When regular As-As bond + 2 H, near the Al$_{2}$O$_{3}$/In$_{0.5}$Ga$_{0.5}$As(001) interface, As-terminated (1.2 Å into In$_{0.5}$Ga$_{0.5}$As from its As-terminated (001) underside, which forms interface 2 with Al$_{2}$O$_{3}$) is calculated with HISS (remark: one site in one model; one charge is only metastable; the passivant doesn't stay bonded at the defect; includes a wider rearrangement of the stack; its depth differs with its charge; the same calculation in HSE06 missed its lab check), the +2/+1 CTL relative to the In$_{0.5}$Ga$_{0.5}$As VBM is -0.43 eV and the +2/0 CTL relative to the In$_{0.5}$Ga$_{0.5}$As VBM is -0.41 eV.